Calculated properties

| formula | system | theory | H-Br distance (bond that the reaction forms) [Å] | H-Br Mayer bond order (bond that the reaction forms) |
|---|---|---|---|---|
| the reactant complex of the gas-phase protolysis MoO2Br2 + H2O2 → MoO2(OOH)Br + HBr | singlet | ωB97X-D3(BJ) | 2.81 | 0.00 |